{"formula": "Σ59 (7-13)[11-2] symmetric tilt grain boundary in rock-salt HfN", "xc": "PBEsol", "remark": "not checked against measurements", "γGB [J m-2]": 2.284}
{"formula": "Σ21 (4-21)[11-2] symmetric tilt grain boundary in rock-salt MgO", "xc": "PBEsol", "remark": "not checked against measurements", "γGB [J m-2]": 2.254}
{"formula": "the (10-18)[1-210] symmetric tilt grain boundary in hcp Ru", "xc": "PBEsol", "remark": "the same calculation in r2SCAN missed its lab check", "γGB [J m-2]": 1.836}
{"formula": "asymmetric (7 -1 2)/(5 -3 -2) interface between FeB-type TiSi grains misoriented by 51°", "xc": "RPBE", "remark": "not checked against measurements; a lower structure may exist", "γGB [J m-2]": 1.39}
{"formula": "Σ9(5 5 11)/(1 1 13)[1-10] asymmetric tilt GB in fcc Al", "xc": "r²SCAN", "remark": "this method missed its lab check; may depend on the cell's size", "γGB [J m-2]": 0.524, "excess volume per unit area [Å]": 0.27}
{"formula": "Σ53 (950)[001] symmetric tilt grain boundary in fcc Cu", "xc": "r²SCAN", "remark": "this method missed its lab check", "γGB [J m-2]": 0.996, "excess volume per unit area [Å]": 0.31}
{"formula": "CSL Σ3 asymmetric tilt grain boundary (110)/(114), common axis [1-10], in fcc iridium", "xc": "PBEsol", "remark": "the same calculation in r2SCAN missed its lab check", "γGB [J m-2]": 1.217}
{"formula": "Σ35 (513)[11-2] symmetric tilt grain boundary in CsCl-type IrAl", "xc": "RPBE", "remark": "not checked against measurements", "γGB [J m-2]": 1.357}
{"formula": "asymmetric 35.4° grain boundary (1 -4 1)/(-11 -4 5) (Σ27) in CsCl-type NiAl", "xc": "r²SCAN", "remark": "not checked against measurements", "γGB [J m-2]": 1.37}
{"formula": "Σ11 (441)/(-2-25)[1-10] asymmetric tilt grain boundary in fcc Ag", "xc": "r²SCAN", "remark": "this method missed its lab check; a lower structure may exist; may depend on the cell's size", "γGB [J m-2]": 0.423, "excess volume per unit area [Å]": 0.21}
{"formula": "Σ3 (111)[1-10] symmetric tilt grain boundary in bcc Mo", "xc": "RPBE", "remark": "the same calculation in r2SCAN missed its lab check", "γGB [J m-2]": 1.794}
{"formula": "the Σ49 (853)[-111] symmetric tilt grain boundary in bcc W", "xc": "RPBE", "remark": "the same calculation in r2SCAN missed its lab check", "γGB [J m-2]": 2.208}
{"formula": "(11-23) twinning boundary in the WC-type phase of MoP", "xc": "r²SCAN", "remark": "not checked against measurements", "γGB [J m-2]": 1.921, "excess volume per unit area [Å]": 0.34}
{"formula": "Σ11 (554)/(-1-18)[1-10] asymmetric tilt grain boundary in bcc Nb", "xc": "PBEsol", "remark": "the same calculation in r2SCAN missed its lab check", "γGB [J m-2]": 1.324}
{"formula": "the asymmetric 43.2° grain boundary (5 -8 4)/(-10 -2 1) (Σ35) in L12 Al3Sc", "xc": "r²SCAN", "remark": "not checked against measurements", "γGB [J m-2]": 1.13}
{"formula": "Σ11 (441)/(-2-25)[1-10] asymmetric tilt grain boundary in bcc Ta", "xc": "PBEsol", "remark": "the same calculation in r2SCAN missed its lab check; may depend on the cell's size", "γGB [J m-2]": 1.504}